Calculated properties

Pt3SSe5 in Cm, two-dimensional crystal, 2-layer stack / PBE+D3(BJ) (remark: doubtful) / electron affinity: 4.77 eV
ordered In0.5Sc0.5N in P3m1, (11-20)-oriented surface, thickness t = 7.1 Å / GGA-PBEsol / electron affinity: 3.30 eV
Ga3As2P in I-4m2, (100)-oriented surface, thickness t = 8.0 Å / GGA-PBEsol / electron affinity: 4.10 eV
ordered ZrS1.5Se0.5, two-dimensional crystal / GGA-PBEsol / electron affinity: 5.36 eV
ilmenite-type sodium niobate, (10-11)-oriented surface, thickness t = 13.3 Å / GGA-PBEsol / electron affinity: 2.69 eV
rutile-type silica, (110)-oriented surface, thickness t = 6.0 Å / GGA-PBE / electron affinity: 4.00 eV; vs experiment: SiO2 (phase not stated): electron affinity 0.9 eV
ordered In0.5Ga0.5Se in P3m1, two-dimensional crystal, 1 ML / PBEsol+D3 (remark: doubtful) / electron affinity: 4.32 eV
ferroelectric LiTaO3 in R3c, (11-20) surface, 7.8 Å film / GGA-PBE / electron affinity: 3.93 eV